First-principles data

mBEEF predicts that ordered Ti0.25Hf0.25Zr0.5 in No. 123 has an E_form of 0.08 eV per atom.
SevenNet-0+D3(BJ) (machine-learned potential) gives LaScNb2O8 in I-4 an E_form of -3.07 eV per atom.
LAK gives Co4N in Pm-3m an E_form of 0.09 eV per atom.
r2SCAN meta-GGA predicts that VPtGa in No. 189 has an E_form of -0.49 eV per atom.
MACE-MPA-0 (machine-learned potential) predicts that In5N2PAs2 in Imm2 has an E_form of -0.01 eV per atom.
r2SCAN+SOC predicts that TaSb2 in Immm (remark: doubtful: it includes the strain energy of another functional's geometry) has an E_form of 0.53 eV per atom.
GGA-PBEsol gives MgMoNi2C in P4/mmm an E_form of 0.05 eV per atom.
GGA-PBEsol gives Sr2Cu2NiO2Se2 in No. 139 an E_form of -1.34 eV per atom.
r2SCAN meta-GGA gives PdNi5 in No. 187 an E_form of 0.11 eV per atom.
MACE-MPA-0 (machine-learned potential) gives LaCu2Sn3 in No. 191 an E_form of -0.23 eV per atom.
HSE06 hybrid DFT gives Mg3Cu3Ge in No. 166 an E_form of 0.00 eV per atom.
PET-OMat-S (machine-learned potential) gives Hf3Cu2Zn in No. 123 an E_form of -0.13 eV per atom.
r2SCAN meta-GGA predicts that Pd3Al in No. 194 has an E_form of -0.62 eV per atom.
r2SCAN meta-GGA predicts that TiVPd2Si4 in P4/mmm has an E_form of -0.38 eV per atom.
HSE06 hybrid DFT predicts that Sc2In2GaN5 in R3m (remark: doubtful: it includes the strain energy of another functional's geometry) has an E_form of -0.73 eV per atom.
AM05 predicts that Ru5IrNi3 in No. 157 has an E_form of 0.12 eV per atom.
r2SCAN meta-GGA predicts that In2AlGa3P6 in No. 1 has an E_form of -0.50 eV per atom.
SCAN+rVV10 gives Ba2SrSeO6 in No. 225 an E_form of -2.46 eV per atom.
rev-vdW-DF2 predicts that Li3BiS4 in No. 121 has an E_form of -0.85 eV per atom.
HSE06 hybrid DFT gives SnCd2SSe2 in No. 156 (remark: doubtful: it includes the strain energy of another functional's geometry) an E_form of -0.52 eV per atom.
r2SCAN+D3(BJ)-ATM predicts that CuAg2Al3S6 in No. 5 (remark: doubtful: it includes the strain energy of another functional's geometry) has an E_form of -0.94 eV per atom.
r2SCAN meta-GGA predicts that CaIn2O4 in No. 11 has an E_form of -2.17 eV per atom.
HSE06 hybrid DFT predicts that AgInSn in No. 186 (remark: doubtful: it includes the strain energy of another functional's geometry) has an E_form of 0.07 eV per atom.
PET-OMAD-S (machine-learned potential) gives ordered Hg0.4Zn0.6S0.4Se0.6 in No. 160 an E_form of -0.48 eV per atom.